Simulation summary

| compound | symmetry | theory | real relative permittivity (n² − k²) at 633 nm | imaginary part of the dielectric function at 633 nm |
|---|---|---|---|---|
| Ti3Co2Zn3 | P-62m | r2SCAN | 3.4 | 27 |
| AlAu2Zr3 | P4/mmm, no. 123 | r2SCAN | -6.1 | 18 |
| Pt3Pd4Hf | Immm, no. 71 | r2SCAN | -5.9 | 32 |
| Ta2AuAl3 | P63/mmc | r2SCAN | 10 | 22 |
| ZrMg4Sc | Pmmm, no. 47 | r2SCAN | -12 | 15 |
| NbCuS3 | Cmcm, no. 63 | r2SCAN | 16 | 12 |
| BiAl2Au5 | Immm, no. 71 | r2SCAN | -15 | 22 |
| HfZn2Ga5 | C2/m | r2SCAN | -6.7 | 38 |
| ZnAu3La2Ge4 | P-4m2, no. 115 | r2SCAN | 3.6 | 23 |
| ordered Ba0.5Sr0.5CuAs | P-3m1, no. 164 | r2SCAN | 14 | 13 |
| Al4AgIrY2 | Amm2, no. 38 | r2SCAN | -2.4 | 22 |
| Sb8Te9 | R-3m | r²SCAN+rVV10 | -5.7 | 59 |